Simulation summary

| Formula | Symmetry | Case | Functional | Result |
|---|---|---|---|---|
| orthorhombic S3 Se1 Te1 Zn5 | Imm2 | (001) in-plane biaxial strain of -0.5% | LAK | elastic strain energy 0.395 meV atom⁻¹; average in-plane normal stress (+ tensile, − compressive) -0.430 GPa |
| GaAl2As3 | P3m1 | +2.4% biaxial strain in the (0001) plane, other dimensions held | PET-MAD-S 1.6+D3(BJ) (machine-learned potential) | lowest q = 0 optical phonon frequency ν_opt (minus sign if imaginary) 63.79 cm^-1 |
| rhombohedral Ca2 O8 P2 Sr1 | R3̄m | +3.6% strain along the [0001] axis, no transverse cell relaxation | GGA-PBEsol | elastic strain energy 8.958 meV atom⁻¹; σ (uniaxial, tension positive) 6.465 GPa |
| trigonal Ag1 Au1 Br1 Cl1 | P3m1 | - | GGA-PBEsol | average volume per atom 26.7 Å³/atom |